Computed values

1. monoclinic hafnium oxide [P21/c, No. 14], Pb at the Hf position (Pb_Hf), charge +1, spin 1/2, about C1 symmetry, nucleus: Hf with 7 O at 2.04 to 2.22 Å, 2.17 Å from the atom with the most spin: r²SCAN on HSE06 geometries net spin on the atom (in its Voronoi cell) -0.014 electrons
2. alpha-cristobalite SiO2 (101) surface carrying 4.9 × 10¹⁴ single silanols/cm², band of the bend of OH bonded to Si (the higher in wavenumber of 2 such; one mode per cell) at the reacting site after the step O-H* + Hf(OiPr)4 → O-Hf(OiPr)3* + iPrOH, 1.6 nm² cell: rev-vdW-DF2 (remark: such values missed their lab check in r2SCAN+rVV10; the product may have lower forms) harmonic wavenumber 1077 cm-1